DFT results

Tb3ONSe2 in C2/m
functional: r2SCAN
remark: without LO-TO splitting
highest zone-center phonon frequency: 616 cm⁻¹